DFT results

beta-Ca2SiO4, site: Ca1 by an estimate of Eu²⁺'s light (r2SCAN+U ΔSCF and a learned potential's force constants) => estimated energy difference between the Eu(II) absorption and emission maxima 0.94 eV, predicted full width at half maximum of Eu²⁺ emission at 300 K 395 meV